the elemental silver (111) surface (4.8 Å thick) was studied in r2SCAN+rVV10 (remark: doubtful), where its density of electronic states g(E) within roughly 0.2 eV on either side of the Fermi level equals 0.288 states/eV per atom. Within DFT-PBE, the CoCuBaAs2 (100) surface in I-4m2, no. 119 (8.3 Å thick) is found to have a density of electronic states g(E) within roughly 0.2 eV on either side of the Fermi level of 0.689 states/eV per atom, a spin polarization around the Fermi energy of -11.39 % and a highest spin magnetic moment among all atomic sites of 1.151 Bohr magnetons.